{"formula": "HfZrO4", "sg": "Pc", "case": "Al on Hf's site next to C on O's site, polar orthorhombic phase, Hf and Zr in alternate (001) planes, charge +3, at a 3-fold site of O, C1 symmetry, atom: the defect's C, with 2 O and 1 Al as neighbours", "xc": "r2SCAN", "largest principal self-force constant with all other atoms frozen [eV/Å²]": 57.1, "on-site IFC (intermediate axis, other atoms fixed) [eV/Å²]": 49.9, "on-site IFC (softest axis, other atoms fixed) [eV/Å²]": 11.8}
{"formula": "orthorhombic Si2N2O (disilicon dinitride oxide)", "sg": "Cmc2_1, #36", "case": "phosphorus incorporated on the silicon sublattice neighboring boron incorporated on the silicon sublattice, charge 0, C1 symmetry, atom: the defect's B, with 3 N as neighbours", "xc": "r2SCAN", "largest principal self-force constant with all other atoms frozen [eV/Å²]": 37.7, "on-site IFC (intermediate axis, other atoms fixed) [eV/Å²]": 36.9, "on-site IFC (softest axis, other atoms fixed) [eV/Å²]": 10.8}
{"formula": "cubic indium phosphide", "sg": "F-43m, #216", "case": "interstitial hydrogen atom neighboring boron incorporated on the indium sublattice, charge -1, C3v symmetry, atom: the defect's H, with 1 B as neighbours", "xc": "r2SCAN", "remark": "the defect has a further local mode, which wasn't calculated", "largest principal self-force constant with all other atoms frozen [eV/Å²]": 19.8, "on-site IFC (intermediate axis, other atoms fixed) [eV/Å²]": 3.61, "on-site IFC (softest axis, other atoms fixed) [eV/Å²]": 3.61, "ΔZPE (H − D, harmonic approximation) [meV]": 76}
{"formula": "bixbyite indium(III) oxide", "case": "sodium incorporated on the indium sublattice, charge -2, S6 symmetry, atom: the defect's Na, with 6 O as neighbours", "xc": "r2SCAN", "largest principal self-force constant with all other atoms frozen [eV/Å²]": 5.92, "on-site IFC (intermediate axis, other atoms fixed) [eV/Å²]": 5.91, "on-site IFC (softest axis, other atoms fixed) [eV/Å²]": 3.10}
{"formula": "α-quartz germania", "case": "interstitial hydrogen atom neighboring aluminum incorporated on the germanium sublattice, charge 0, C1 symmetry, atom: the defect's Al, with 4 O as neighbours", "xc": "r2SCAN", "largest principal self-force constant with all other atoms frozen [eV/Å²]": 36.5, "on-site IFC (intermediate axis, other atoms fixed) [eV/Å²]": 33.5, "on-site IFC (softest axis, other atoms fixed) [eV/Å²]": 15.7}
{"formula": "zinc-blende AlAs", "sg": "F-43m", "case": "C on As's site next to O on As's site, charge 0, Cs symmetry, atom: the defect's C, with 4 Al as neighbours", "xc": "r2SCAN", "remark": "further local modes may be missing", "largest principal self-force constant with all other atoms frozen [eV/Å²]": 17.6, "on-site IFC (intermediate axis, other atoms fixed) [eV/Å²]": 13.8, "on-site IFC (softest axis, other atoms fixed) [eV/Å²]": 12.3}
{"formula": "rutile SnO2", "sg": "P42/mnm", "case": "Al on Sn's site next to N on O's site, charge +4, C1 symmetry, atom: the defect's Al, with 4 O as neighbours", "xc": "r2SCAN", "remark": "the defect has a further local mode, which wasn't calculated", "largest principal self-force constant with all other atoms frozen [eV/Å²]": 35.8, "on-site IFC (intermediate axis, other atoms fixed) [eV/Å²]": 28.7, "on-site IFC (softest axis, other atoms fixed) [eV/Å²]": 14.5}
{"formula": "wurtzite beryllium oxide", "sg": "P6_3mc, #186", "case": "interstitial hydrogen atom neighboring boron incorporated on the beryllium sublattice, charge 0, Cs symmetry, atom: the defect's H, with 1 B and 2 Be as neighbours", "xc": "r2SCAN", "largest principal self-force constant with all other atoms frozen [eV/Å²]": 31.7, "on-site IFC (intermediate axis, other atoms fixed) [eV/Å²]": 12.0, "on-site IFC (softest axis, other atoms fixed) [eV/Å²]": 9.92, "ΔZPE (H − D, harmonic approximation) [meV]": 113}
{"formula": "cubic Sc2O3", "sg": "Ia-3", "case": "vacancy of O next to interstitial H, charge 0, C1 symmetry, atom: the defect's H, with 4 Sc as neighbours", "xc": "r2SCAN", "remark": "the H fills the vacancy", "largest principal self-force constant with all other atoms frozen [eV/Å²]": 6.13, "on-site IFC (intermediate axis, other atoms fixed) [eV/Å²]": 3.59, "on-site IFC (softest axis, other atoms fixed) [eV/Å²]": 1.64, "ΔZPE (H − D, harmonic approximation) [meV]": 53}
{"formula": "zinc-blende ZnS", "sg": "F-43m, #216", "case": "interstitial hydrogen atom neighboring chlorine incorporated on the sulfur sublattice, charge 0, C2v symmetry, atom: the defect's Cl, with 4 Zn and 1 H as neighbours", "xc": "r2SCAN", "largest principal self-force constant with all other atoms frozen [eV/Å²]": 7.41, "on-site IFC (intermediate axis, other atoms fixed) [eV/Å²]": 5.89, "on-site IFC (softest axis, other atoms fixed) [eV/Å²]": 1.57}
{"formula": "wurtzite aluminum nitride", "case": "silicon incorporated on the aluminum sublattice neighboring carbon incorporated on the nitrogen sublattice, charge 0, Cs symmetry, atom: the defect's C, with 1 Si and 3 Al as neighbours", "xc": "r2SCAN", "largest principal self-force constant with all other atoms frozen [eV/Å²]": 32.3, "on-site IFC (intermediate axis, other atoms fixed) [eV/Å²]": 23.5, "on-site IFC (softest axis, other atoms fixed) [eV/Å²]": 21.9}
{"formula": "hexagonal lanthana", "case": "nitrogen incorporated on the oxygen sublattice, charge -1, at a 4-fold site of O, C3v symmetry, atom: the defect's N, with 4 La as neighbours", "xc": "r2SCAN", "largest principal self-force constant with all other atoms frozen [eV/Å²]": 12.3, "on-site IFC (intermediate axis, other atoms fixed) [eV/Å²]": 12.3, "on-site IFC (softest axis, other atoms fixed) [eV/Å²]": 9.52}